Calculated properties

Within LAK on r²SCAN geometries, GaN:In (P63mc, [In] = 2.7×10²¹ cm⁻³, 6.25% of Ga sites) (periodic array of neutral dopants, at the undoped r2SCAN lattice, no spin-orbit coupling) (remark: not checked against measurements) is found to have a shift of the valence band edge on doping (aligned at the host's cores) of 0.073 eV, a spectral weight kept by the valence band edge of 90 %, a share of the valence band edge on In of 4.7 %, a shift of the conduction band edge on doping (aligned at the host's cores) of -0.071 eV, a spectral weight kept by the conduction band edge of 99 % and a share of the conduction band edge on In of 5.1 %.

Within HSE06 on r²SCAN geometries, Zn-substituted SiGe (F-43m, Ge-site dopant fraction 6.25%, dopant concentration 1.5×10²¹ cm⁻³) (ordered alloy, periodic array of neutral dopants, at the undoped r2SCAN lattice, no spin-orbit coupling) (remark: not checked against measurements) is found to have a shift of the valence band edge on doping (aligned at the host's cores) of 0.415 eV, a spectral weight kept by the valence band edge of 86 %, a share of the valence band edge on Zn of 7.8 %, a shift of the conduction band edge on doping (aligned at the host's cores) of 0.142 eV, a spectral weight kept by the conduction band edge of 97 % and a share of the conduction band edge on Zn of 2.1 %.

Within r2SCAN, ZnTe (F-43m) with Al on 3.12% of the Zn sites (5.6×10²⁰ cm⁻³) (periodic array of neutral dopants, at the undoped r2SCAN+rVV10 lattice, no spin-orbit coupling) (remark: not checked against measurements) is found to have a shift of the valence band edge on doping (aligned at the host's cores) of -0.055 eV, a spectral weight kept by the valence band edge of 98 %, a share of the valence band edge on Al of 0.1 %, a shift of the conduction band edge on doping (aligned at the host's cores) of -0.074 eV, a spectral weight kept by the conduction band edge of 94 % and a share of the conduction band edge on Al of 4.2 %.

InSb (space group F-43m) doped with 4.5×10²⁰ cm⁻³ Si occupying 3.12% of the Sb sublattice (periodic array of neutral dopants, at the undoped r2SCAN+rVV10 lattice, no spin-orbit coupling) was studied in r2SCAN (remark: not checked against measurements), where its shift of the valence band edge on doping (aligned at the host's cores) equals 0.043 eV, its spectral weight kept by the valence band edge equals 99 %, its share of the valence band edge on Si equals 1.5 %, its shift of the conduction band edge on doping (aligned at the host's cores) equals 0.045 eV, its spectral weight kept by the conduction band edge equals 100 % and its share of the conduction band edge on Si equals 1.3 %.

Within HSE06 on r²SCAN geometries, BAs (F-43m) with Si on 6.25% of the B sites (2.3×10²¹ cm⁻³) (periodic array of neutral dopants, at the undoped r2SCAN lattice, no spin-orbit coupling) (remark: not checked against measurements) is found to have a shift of the valence band edge on doping (aligned at the host's cores) of -0.085 eV, a spectral weight kept by the valence band edge of 99 %, a share of the valence band edge on Si of 2.5 %, a shift of the conduction band edge on doping (aligned at the host's cores) of -0.252 eV, a spectral weight kept by the conduction band edge of 98 % and a share of the conduction band edge on Si of 6.6 %.

ZnO (P63mc) with Sc on 1.39% of the Zn sites (5.9×10²⁰ cm⁻³) (periodic array of neutral dopants, at the undoped r2SCAN lattice, no spin-orbit coupling) was studied in LAK on r²SCAN geometries (remark: not checked against measurements), where its shift of the valence band edge on doping (aligned at the host's cores) equals -0.022 eV, its spectral weight kept by the valence band edge equals 96 %, its share of the valence band edge on Sc equals 0.1 %, its shift of the conduction band edge on doping (aligned at the host's cores) equals 0.011 eV, its spectral weight kept by the conduction band edge equals 99 % and its share of the conduction band edge on Sc equals 0.6 %.

Within HSE06 on r²SCAN geometries, InSb (space group F-43m) doped with 4.5×10²⁰ cm⁻³ O occupying 3.12% of the Sb sublattice (periodic array of neutral dopants, at the undoped r2SCAN+rVV10 lattice, no spin-orbit coupling) (remark: not checked against measurements; its carriers are neither clearly free nor bound) is found to have a shift of the valence band edge on doping (aligned at the host's cores) of -0.071 eV, a spectral weight kept by the valence band edge of 89 % and a share of the valence band edge on O of 0.8 %.

MgZnO2 (Pmc21) with Mo on 3.12% of the Mg sites (6.6×10²⁰ cm⁻³) (ordered alloy, periodic array of neutral dopants, at the undoped r2SCAN lattice, site symmetry 1, no spin-orbit coupling) was studied in r2SCAN (remark: not checked against measurements; another form is close in energy, and other methods may prefer it), where its shift of the valence band edge on doping (aligned at the host's cores) equals -0.014 eV, its spectral weight kept by the valence band edge equals 91 %, its share of the valence band edge on Mo equals 0.1 %, its spin splitting of the valence band edge (minority minus majority) equals 0.005 eV, its shift of the conduction band edge on doping (aligned at the host's cores) equals -0.101 eV and its spectral weight kept by the conduction band edge equals 64 %.

Within LAK on r²SCAN geometries, GaN:Hf (P63mc, [Hf] = 2.7×10²¹ cm⁻³, 6.25% of Ga sites) (periodic array of neutral dopants, at the undoped r2SCAN lattice, no spin-orbit coupling) (remark: not checked against measurements) is found to have a shift of the valence band edge on doping (aligned at the host's cores) of -0.119 eV, a spectral weight kept by the valence band edge of 82 %, a share of the valence band edge on Hf of 0.5 %, a shift of the conduction band edge on doping (aligned at the host's cores) of -0.074 eV, a spectral weight kept by the conduction band edge of 97 % and a share of the conduction band edge on Hf of 1.3 %.

Zn2SnO4 (P4122) with 25% Sb substitution for Sn (3.1×10²¹ cm⁻³) (periodic array of neutral dopants, at the undoped r2SCAN lattice, no spin-orbit coupling) was studied in r2SCAN (remark: not checked against measurements), where its shift of the valence band edge on doping (aligned at the host's cores) equals -0.088 eV, its spectral weight kept by the valence band edge equals 99 %, its share of the valence band edge on Sb equals 0.2 %, its shift of the conduction band edge on doping (aligned at the host's cores) equals -0.325 eV, its spectral weight kept by the conduction band edge equals 96 % and its share of the conduction band edge on Sb equals 12 %.

InAlP2, P-4m2 phase, with 3.12% of P replaced by S (6.8 × 10^20 cm^-3) (ordered alloy, periodic array of neutral dopants, at the undoped r2SCAN lattice, no spin-orbit coupling) was studied in TASK on r²SCAN geometries (remark: not checked against measurements), where its shift of the valence band edge on doping (aligned at the host's cores) equals -0.062 eV, its spectral weight kept by the valence band edge equals 98 %, its share of the valence band edge on S equals 1.0 %, its shift of the conduction band edge on doping (aligned at the host's cores) equals -0.063 eV, its spectral weight kept by the conduction band edge equals 94 % and its share of the conduction band edge on S equals 2.6 %.

Within LAK on r²SCAN geometries, ZnTe (space group F-43m) doped with 5.6×10²⁰ cm⁻³ Ga occupying 3.12% of the Zn sublattice (periodic array of neutral dopants, at the undoped r2SCAN+rVV10 lattice, no spin-orbit coupling) (remark: not checked against measurements) is found to have a shift of the valence band edge on doping (aligned at the host's cores) of -0.010 eV, a spectral weight kept by the valence band edge of 100 %, a share of the valence band edge on Ga of 0.3 % and a spin splitting of the valence band edge (minority minus majority) of 0.012 eV.

Within LAK on r²SCAN geometries, ZnO in the P63mc structure containing 5.9×10²⁰ vanadium impurities per cubic centimeter on 1.39% of the zinc lattice positions (periodic array of neutral dopants, at the undoped r2SCAN lattice, no spin-orbit coupling) (remark: not checked against measurements) is found to have a shift of the valence band edge on doping (aligned at the host's cores) of -0.027 eV, a spectral weight kept by the valence band edge of 95 %, a share of the valence band edge on V of 0.1 %, a spin splitting of the valence band edge (minority minus majority) of 0.002 eV, a shift of the conduction band edge on doping (aligned at the host's cores) of 0.004 eV and a spectral weight kept by the conduction band edge of 100 %.